At the rev-vdW-DF2//r²SCAN+rVV10 level, the etch step (*Ge)(*Si)SiCl2 + Cl2(g) → (*Si)SiCl3 + *GeCl (Cl2 breaking the Si-Ge back bond; once the site has reacted with 1 Cl2; Ge in place of one of the site's Si neighbours) on mono-Cl-terminated Si(100)-(2×1) (one Cl bonded to each dimer atom) (1.18 nm² cell) (remark: not checked against measurements; includes the strain of a crowded layer) shows an adsorption energy before reaction (negative if bound) of -0.12 eV and a reaction energy (from the separated reactants to the product) of -2.19 eV.

At the r²SCAN+rVV10 level, the etch step (*O)SiF3 + HCl(g) → *OH + SiClF3(g) (HCl breaking the last Si-O back bond; once the site has reacted with 2 HF) on amorphous SiO2 surface bearing 4.1 OH per square nanometre (at a site where one Si atom starts bonded to F at 1.57, F at 1.57, F at 1.57, O at 1.59 Å, 1.45 nm² cell) (remark: not checked against measurements; one patch of a glass that a learned potential made; one site of one small amorphous model; the surface is metastable, as it has a lower form) shows an adsorption energy before reaction (negative if bound) of -0.61 eV, a reaction energy (from the separated reactants to the separated products) of 0.69 eV, a reaction energy (from the separated reactants to the separated products, at the best site found) of 0.43 eV and a reaction energy (from the separated reactants to the adsorbed products, before desorption) of 0.31 eV.

At the rev-vdW-DF2//r²SCAN+rVV10 level, the reaction H(g) + F* → HF(g) (abstraction by a radical) at a surface C atom on 4H-SiC(000-1) slab with the remaining surface sites capped by H atoms (a neighbouring C bears H, 0.98 nm² cell) (remark: not checked against measurements) shows an adsorption energy before reaction (negative if bound) of -0.09 eV, a reaction energy (from the separated reactants to the separated products) of -1.58 eV, a reaction energy (from the separated reactants to the adsorbed products, before desorption) of -2.06 eV and a desorption energy of the gaseous product of 0.48 eV.

According to ωB97M-V//r²SCAN+rVV10, the etch step (*Si)GeF3 + HF(g) → *SiH + GeF4(g) (HF breaking the last Ge-Si back bond; once the site has reacted with 2 F2) on Si0.5Ge0.5(100)-(2×1), with one F on each dimer atom (at a site where one Ge atom starts bonded to F at 1.70, F at 1.74, F at 1.75, Si at 2.38 Å, 1.22 nm² cell) (remark: not checked against measurements; one random arrangement of the alloy) has an adsorption energy before reaction (negative if bound) of -0.34 eV, a reaction energy (from the separated reactants to the separated products) of 0.06 eV, a reaction energy (from the separated reactants to the adsorbed products, before desorption) of -0.45 eV and a desorption energy of the gaseous product of 0.51 eV.

According to HSE06-D3(BJ)//r²SCAN+rVV10, the reaction AsH3(g) → AsH2* + H* (dissociative adsorption; AsH2 goes to the Al atom and H to the As atom) at two bonded surface atoms (bare Al and bare As) on AlAs(110) surface without adsorbates (1.36 nm² cell) (remark: not checked against measurements) has an adsorption energy before reaction (negative if bound) of -1.01 eV, a reaction energy (from the separated reactants to the product) of -0.44 eV and a reaction energy (from the separated reactants to the product, at the best site found) of -1.01 eV.

According to RPBE//r²SCAN+rVV10, the reaction SiMe3(NMe2) → SiMe3* + NMe2* (dissociative adsorption) on bare Ge(100) showing the p(2×2) buckled-dimer structure (1.28 nm² cell) (remark: not checked against measurements) has an adsorption energy before reaction (negative if bound) of 0.14 eV and a reaction energy (from the separated reactants to the product) of -0.02 eV.

According to rev-vdW-DF2//r²SCAN+rVV10, the reaction H2(g) + CH3* → H* + CH4(g) (exchange with a surface group; the molecule's H atom bonds to the surface group's C atom, and the rest of the molecule stays on the surface) at a surface Ga atom on otherwise clean GaN(10-10) surface (a neighbouring N bears H, 1.32 nm² cell) (remark: not checked against measurements) has an adsorption energy before reaction (negative if bound) of -0.11 eV, a reaction energy (from the separated reactants to the separated products) of 0.37 eV, a reaction energy (from the separated reactants to the adsorbed products, before desorption) of 0.13 eV and a desorption energy of the gaseous product of 0.24 eV.

At the r²SCAN+rVV10 level, the ligand transfer F* + SiCl4 → Cl* + SiFCl3, which hands Cl to a top Sn atom (originally bonded to 6 F) on (001) SnF4 (1.65 nm² cell) (remark: not checked against measurements) shows an adsorption energy before reaction (negative if bound) of -0.36 eV, a reaction energy (from the separated reactants to the separated products) of -0.84 eV, a reaction energy (from the separated reactants to the adsorbed products, before desorption) of -1.27 eV and a desorption energy of the gaseous product of 0.43 eV.

At the ωB97M-V//r²SCAN+rVV10 with a CCSD(T) cluster correction level, the etch step (*N)2(*NH)Si(NH2) + H2O(g) → (*N)2(*NH)Si(OH) + NH3(g) (H2O replacing NH2) on β-Si3N4(0001) with 6.0 NH2 and 6.0 NH per nm² (1.50 nm² cell) (remark: not checked against measurements) shows an adsorption energy before reaction (negative if bound) of -0.39 eV, a reaction energy (from the separated reactants to the separated products) of -0.69 eV, a reaction energy (from the separated reactants to the adsorbed products, before desorption) of -0.93 eV and a desorption energy of the gaseous product of 0.23 eV.

At the rev-vdW-DF2//r²SCAN+rVV10 level, the reaction O-H* + ZrCp(NMe2)3 → O-Zr(C5H5)(NMe2)2* + HNMe2 (first ligand exchange) on amorphous Ta2O5 with an areal OH density of 4.7 groups/nm² (1.27 nm² cell) (remark: not checked against measurements; one patch of a glass that a learned potential made) shows an adsorption energy before reaction (negative if bound) of -1.31 eV, a reaction energy (from the separated reactants to the separated products) of -1.68 eV, a reaction energy (from the separated reactants to the separated products, at the best site found) of -1.77 eV, a reaction energy (from the separated reactants to the adsorbed products, before desorption) of -2.53 eV and a desorption energy of the gaseous product of 0.85 eV.

At the ωB97M-V//r²SCAN+rVV10 level, the etch step *Hf + *OH + HBr(g) → *Hf-Br + H2O(g) (HBr turning OH into H2O) on aminated monoclinic HfO2(001), with 3.8 bridging NH2 and 3.8 bridging OH per nm² (1.06 nm² cell) (remark: not checked against measurements; the surface is metastable, as it has a lower form) shows an adsorption energy before reaction (negative if bound) of -0.23 eV.

According to rev-vdW-DF2//r²SCAN+rVV10, the etch step *Zr + *OH + HCl(g) → *Zr-Cl + H2O(g) (HCl turning OH into H2O; once the site has reacted with 1 HCl) on clean (-111)-oriented slab of monoclinic ZrO2 (1.33 nm² cell) (remark: not checked against measurements) has an adsorption energy before reaction (negative if bound) of -0.42 eV and a reaction energy (from the separated reactants to the adsorbed products, before desorption) of -0.80 eV.

According to HSE06-D3(BJ)//r²SCAN+rVV10 with a ωB97M-V cluster correction, the reaction Si2H6(g) → SiH3* + SiH3* (dissociative adsorption; SiH3 goes to the Si atom and SiH3 to the Ga atom) at the two atoms of one dimer (bare Si and bare Ga) on otherwise H-covered Si(001) with a (2×1) reconstruction (2.36 nm² cell) (remark: not checked against measurements) has an adsorption energy before reaction (negative if bound) of -0.50 eV.

According to RPBE//r²SCAN+rVV10, the ligand transfer F* + SiCl4 → Cl* + SiFCl3, which hands Cl to the added Zr atom (originally bonded to 6 F) on β-ZrF4(100) with one extra ZrF4 unit (1.54 nm² cell) (remark: not checked against measurements) has an adsorption energy before reaction (negative if bound) of 0.32 eV, a reaction energy (from the separated reactants to the separated products) of -0.10 eV, a reaction energy (from the separated reactants to the adsorbed products, before desorption) of 0.23 eV and a desorption energy of the gaseous product of -0.33 eV.

According to r²SCAN+rVV10, the etch step HCl(g) → Cl (on 3 Ru) + H (on 3 Ru) (HCl breaking its H-Cl bond) on clean (0001) surface of ruthenium (1.01 nm² cell) (remark: not checked against measurements) has an adsorption energy before reaction (negative if bound) of -0.46 eV and a reaction energy (from the separated reactants to the product) of -2.53 eV.

At the RPBE//r²SCAN+rVV10 level, the ligand transfer F* + Hacac → acac* + HF, which hands acac to a top Sc atom (originally bonded to 5 F) on 5-coordinated surface site of ScF3 (100) (1.62 nm² cell) (remark: not checked against measurements) shows an adsorption energy before reaction (negative if bound) of -0.74 eV, a reaction energy (from the separated reactants to the separated products) of -0.13 eV, a reaction energy (from the separated reactants to the adsorbed products, before desorption) of -0.49 eV and a desorption energy of the gaseous product of 0.36 eV.

At the HSE06-D3(BJ)//r²SCAN+rVV10 level, the reaction Si2H6(g) → Si2H5* + H* (dissociative adsorption) at the two atoms of one dimer (bare Si and bare Si) on clean Si(001)-2×1, with one Sb atom just under the site (2.36 nm² cell) (remark: not checked against measurements; its electronic state is in doubt) shows an adsorption energy before reaction (negative if bound) of -0.78 eV, a reaction energy (from the separated reactants to the product) of -2.58 eV and a reaction energy (from the separated reactants to the product, at the best site found) of -2.85 eV.

At the HSE06-D3(BJ)//r²SCAN+rVV10 level, the reaction O-H* + GaMe3 → O-GaMe2* + CH4 (first ligand exchange) on hydroxylated rutile SnO2(110) with 4.7 terminal OH and 4.7 bridging OH per nm² (1.29 nm² cell) (remark: not checked against measurements; sensitive to the slab's thickness) shows an adsorption energy before reaction (negative if bound) of -0.89 eV, a reaction energy (from the separated reactants to the separated products) of -2.06 eV, a reaction energy (from the separated reactants to the adsorbed products, before desorption) of -2.28 eV and a desorption energy of the gaseous product of 0.22 eV.

According to ωB97M-V//r²SCAN+rVV10, the etch step Br2(g) → Br and Br, at the surface (Br2 breaking its Br-Br bond) on pristine anatase TiO2(001) (1.28 nm² cell) (remark: not checked against measurements) has an adsorption energy before reaction (negative if bound) of -0.69 eV.

According to ωB97M-V//r²SCAN+rVV10, the ligand transfer F* + Hhfac → hfac* + HF, which hands hfac to a top Al atom (originally bonded to 2 O and 2 F) on α-Al2O3(0001) slab with a fluorinated surface holding 10.2 F per nm² (1.37 nm² cell) (remark: not checked against measurements; the starting site has a lower form) has an adsorption energy before reaction (negative if bound) of -1.28 eV, a reaction energy (from the separated reactants to the separated products) of -0.73 eV, a reaction energy (from the separated reactants to the adsorbed products, before desorption) of -0.98 eV and a desorption energy of the gaseous product of 0.25 eV.

At the RPBE//r²SCAN+rVV10 level, the reaction H2(g) → H* + H* (dissociative adsorption; H goes to the In adatom and H to the In rest atom) at an adatom and the nearest rest atom (bare In and bare In) on clean InN(0001)-(2×2) with In adatoms (1.30 nm² cell) (remark: not checked against measurements; its electronic state is in doubt) shows an adsorption energy before reaction (negative if bound) of 0.08 eV.